First-principles data

- amorphous Al2O3 with 7.2 OH/nm², reaction [C6H13S]* + Mo(CO)6 → [C6H13S]Mo(CO)5* + CO at a full inhibitor layer of hexanethiol (bound by HexSH + OH* → C6H13S* + H2O; 4.5 per nm²), less one molecule per cell,, 1.11 nm² cell: r2SCAN+rVV10 (remark: one patch of a glass that a learned potential made; the slab has a lower form) net Bader charge of the reacting S atom at the TS -0.80 e, net Bader charge of the reacting Mo atom at the TS 1.41 e, net Bader charge of the reacting C atom at the TS 1.11 e
- clean Ru(0001), reaction C4H9S* + NH3 → BuSH + NH2* at a full inhibitor layer of butanethiol (bound by BuSH → C4H9S* + ½ H2; 5.7 per nm²), 1.57 nm² cell: r2SCAN+rVV10 net Bader charge of the reacting S atom at the TS -0.32 e, net Bader charge of the reacting N atom at the TS -1.15 e, net Bader charge of the reacting H atom at the TS 0.30 e
- amorphous HfO2 with 6.7 OH/nm², reaction [C2H5S]* + HfCp(NMe2)3 → NMe2* + [C2H5S]Hf(C5H5)(NMe2)2 (HfCp(NMe2)3 = (cyclopentadienyl)tris(dimethylamido)hafnium) at a full inhibitor layer of ethanethiol (bound by EtSH + OH* → C2H5S* + H2O; 3.3 per nm²), 1.19 nm² cell: r2SCAN+rVV10 (remark: an unconfirmed saddle; one patch of a glass that a learned potential made) net Bader charge of the reacting S atom at the TS -0.67 e, net Bader charge of the reacting N atom at the TS -1.23 e
- clean Mo(110), reaction CF3C2H4SH → C3H4F3S* + H* (by S-H scission), 1.12 nm² cell: r2SCAN+rVV10 net Bader charge of the reacting S atom at the TS -0.36 e, net Bader charge of the reacting H atom at the TS -0.05 e
- bare TiN(100) surface, reaction [C4H9S]* + Ru(chd)(CO)3 → [C4H9S]Ru(chd)(CO)2* + CO (Ru(chd)(CO)3 = tricarbonyl(1,3-cyclohexadiene)ruthenium) at a full inhibitor layer of butanethiol (bound by BuSH → C4H9S* + ½ H2; 5.6 per nm²), less one molecule per cell,, 1.78 nm² cell: r2SCAN+rVV10 (remark: an unconfirmed saddle; the reference layer relaxed to a lower form) net Bader charge of the reacting S atom at the TS -0.51 e, net Bader charge of the reacting Ru atom at the TS 0.74 e, net Bader charge of the reacting C atom at the TS 1.07 e